Crystal & Symmetry & Case & Functional & Remark & Result \\
\hline
clean TiN(100) surface after uptake of 2.8 I atoms/nm² & - & periodic surface cell, 0.71 nm² in area & r2SCAN+rVV10 & - & WF 5.41 eV; change in work function from the unmodified surface 2.61 eV \\
Ta2N & P-3m1 & free-standing 1.78 nm thick (10-10) film, 20 atomic layers, both faces Ta-terminated and cut 0.89 Å above the next Ta layer & RPBE on rescaled r2SCAN geometries & this method missed its lab check on elements' work functions & work function Φ 4.10 eV \\
titanium (Ti) & P6_3/mmc & freestanding 1.27 nm thick membrane with (10-10) surface orientation, made, 10 atomic planes, both surfaces ending in Ti 0.85 Å above the adjacent plane as cut & PBEsol on rescaled r2SCAN geometries & this method missed its lab check on elements' work functions & work function Φ 3.97 eV \\
N/Ru(10-10) with 13.1 N atoms nm⁻² adsorbed on the originally clean surface & - & periodic surface cell, 0.92 nm² in area & RPBE//r2SCAN+rVV10 & a rebuilt layer, which a real surface needn't reach; r2SCAN+rVV10 missed its lab check on level shifts; r2SCAN+rVV10's magnetism here may be an artefact & WF 4.70 eV; change in work function from the unmodified surface 0.13 eV \\
palladium monosilicide (PdSi) & Pnma & freestanding 0.69 nm thick membrane with (010) surface orientation, made, number of atomic layers N = 4 & PBEsol on rescaled r2SCAN geometries & this method missed its lab check on elements' work functions & work function Φ 4.69 eV \\
cobalt (Co) & P6_3/mmc & freestanding 0.79 nm thick membrane with (0001) surface orientation, made, 4-atomic-layer slab, ordered O adsorption on the top side at a coverage of 9.6 × 10¹⁴ atoms/cm² & r2SCAN on rescaled PBEsol geometries & this method missed its lab check on elements' work functions & mean work function φ (upper and lower surfaces) 5.60 eV \\
molybdenum disilicide (MoSi2) & I4/mmm & freestanding 2.27 nm thick membrane with (110) surface orientation, made, number of atomic layers N = 10 & r2SCAN meta-GGA & this method missed its lab check on elements' work functions & work function Φ 4.05 eV \\
initially bare Rh(100), after adsorbing 10.5 F per nm² & - & 1.15 nm² cell & r2SCAN+rVV10 & its electronic state is in doubt; this method missed its lab check on level shifts & WF 7.23 eV; change in work function from the unmodified surface 2.03 eV \\